When the initial uptake of bis(ethylcyclopentadienyl)ruthenium after the inhibitor (dimethylamino)trimethylsilane (100 Pa; a layer with a one-molecule gap in each cell wherever it stays) on pristine Ru(0001) compared to β-Si3N4(0001) bearing OH (6.0 nm⁻²) and NH (6.0 nm⁻²) (at 10 Pa precursor) is calculated with transition-state theory on optB88-vdW//r²SCAN+rVV10 (no better than guessing on published processes) (remark: r2SCAN+rVV10 missed its lab check on sticking probabilities; first steps on ideal surfaces, not a film's selectivity; the slab has a lower form; this approach missed its lab check on selectivity; uptake on Ru(0001) may be too high; uptake on hydroxylated Si3N4 is rough), the base-10 logarithm of the Ru(0001)-to-hydroxylated-Si3N4 uptake rate ratio at 250 °C is 11.9 and the base-10 logarithm of the Ru(0001)-to-hydroxylated-Si3N4 uptake rate ratio at 350 °C is 9.8.